First-principles data

rev-vdW-DF2//r²SCAN+rVV10 run on clean copper (111) surface, inhibitor layer of ethanol (bound by EtOH → C2H5O* + ½ H2), 1.48 nm² cell (remark: r2SCAN+rVV10 missed its lab check on layers' densities and losses) finished: coverage-dependent reaction energy per added molecule (4 to 4.7 molecules per nm²) = -0.10 eV, coverage-dependent reaction energy per added molecule (4.7 to 5.4 molecules per nm²) = 0.19 eV
rev-vdW-DF2//r²SCAN+rVV10 run on amorphous HfO2 surface with an OH density of 6.7 nm⁻², inhibitor layer of pyridine (bound by pyridine → pyridine*), 1.19 nm² cell (remark: r2SCAN+rVV10 missed its lab check on layers' densities and losses; one patch of a glass that a learned potential made; this layer may not form) finished: coverage-dependent reaction energy per added molecule (0 to 0.8 molecules per nm²) = -1.19 eV